Computed values

| Formula | Space group | Case | Theory | Remark | Result |
|---|---|---|---|---|---|
| indium gallium zinc oxide (InGaZnO4) | P2/m | zinc–nitrogen complex (Zn_Ga–N_O), ordered-cation cell, O site, neighbours 2 Ga + 2 Zn, d_avg = 1.99 Å, M = 2 μB (q = 0), M = 1 μB (q = -1), metastable at q = -1 | HISS | one charge is never the lowest (negative U); the pair isn't bound at some charges; such values missed their lab check | relaxation energy (charge 0, from the geometry of charge -1) 0.94 eV; Huang Rhys factor (charge 0, from the geometry of charge -1) 26; effective phonon energy (charge 0, along the 0/-1 configuration coordinate) 30 meV; relaxation energy (charge -1, from the geometry of charge 0) 1.10 eV; Huang Rhys factor (charge -1, from the geometry of charge 0) 28; effective phonon energy (charge -1, along the 0/-1 configuration coordinate) 35 meV |
| TiN | Fm-3m | open step along [11-2] on the Ti-ended (111) surface, unreconstructed, one layer high, from the vicinal (243) surface with terraces 8.9 Å wide, lowest-energy edge termination in PBEsol at midway chemical potentials, whose least coordinated atom is Ti with 3 neighbours, with 1 more N atom per period than the crystal and its terraces would have, mean over the Ti atoms with 3 neighbours within 2.53 Å | GGA-PBEsol | - | outward displacement from the bulk site (normal to the vicinal surface) -0.14 Å; mean change in its bond lengths from the bulk -5.0 %; centre of its occupied d states (relative to the Fermi level) -2.67 eV |
| amorphous In-Ga oxide (In:Ga = 3:1) | - | O atom (bonded to 1 In and 2 Ga; 2.80 Å from the defect) at an O vacancy holding one H (charge +1; as H on metal; the missing O was bonded to 3 In and 1 Ga; nearest metals Ga at 1.8 Å, In at 2.2 Å, In at 2.3 Å, In at 2.8 Å and Ga at 3.4 Å) | LAK on r²SCAN geometries | such values missed their lab check; a learned potential made the glass | quadrupole coupling C_Q of ¹⁷O 5.12 MHz |
| thermal ALD of MoSi2 on Si-terminated hexagonal MoSi2(10-11) from MoBr4, then SiH3N(CH3)2 | - | doses: 10 Pa for 2 s then 100 Pa for 10 s, with 5 s purges | a mean-field microkinetic model on r²SCAN+rVV10//rev-vdW-DF2 (worse than guessing on published processes) | this model missed its lab check; growth from the precursor alone may be false; some by-products' volatility is assumed; saturation is unsure, as dense layers rebuild the surface; self-limited growth, off the film's composition, with solid MoC favoured | net Mo growth per cycle (200 °C) 0.92 atoms/nm²; net Si growth per cycle (200 °C) 0.33 atoms/nm² |
| amorphous In-Ga-Zn-O (In:Ga:Zn = 2:1:1) | - | O atom (bonded to 2 In and 2 Zn; 3.39 Å from the defect) at an O vacancy with one H 3.1 Å away (charge -1; as H on metal; the missing O was bonded to 1 Ga and 2 Zn; the metals nearest to the vacant site are Zn at 1.6 Å, Ga at 1.6 Å, Zn at 2.2 Å, Zn at 2.6 Å and In at 3.3 Å) | HSE06 on r²SCAN geometries | such values missed their lab check; a learned potential made the glass; the structure isn't a minimum in HSE06; it may ionize in a larger cell; metals trap two of the electrons, and in HSE06 such forms are almost never as stable as charge +1 | quadrupole coupling C_Q of ¹⁷O 2.05 MHz |
| O vacancy in the near-interface region of crystalline monoclinic ZrO2(001) on amorphous SiO2 | - | 4.6 Å from interface 2 in a-SiO2, coordinated by 2 Si | r²SCAN | one site in one model; a metastable level in HSE06; the same calculation in HSE06 missed its lab check | transition level above valence band of monoclinic ZrO2 (+1/0) 0.64 eV |
| β-Si3N4(0001) with 6.0 NH2/nm² and 6.0 NH/nm² | - | band of the symmetric Si-N stretch of NH bonded to two Si (mixed with the rock of CH3 bonded to Si; symmetric Si-C stretch of CH3 bonded to Si; one mode per cell) at the reacting site after the step N-H* + SiMe3Cl → N-SiMe2Cl* + CH4, 1.5 nm² supercell | r²SCAN+rVV10 | the product may have lower forms | mean length of the stretching bonds 1.713 Å; Cartesian force constant between the bond's two atoms (along the bond) 20.0 eV/Å² |
| barium-doped ZrO2 in the polar Pca2_1 phase, Ba on 6.25% of cation sites with compensating V_O on 3.12% of O sites | - | (001) epitaxial film, biaxial strain of -2%, alloy modelled by one Zr30Ba2O62 SQS, spatially uniform switching by oxygen transit through the metal planes, via Pbcm | r²SCAN | not checked against measurements | switching barrier 108.7 meV per formula unit; energy of the reversed state relative to the start, with the dopants left in place 0.1 meV per formula unit; spontaneous polarization (half the charge switched along c) 58.3 μC/cm² |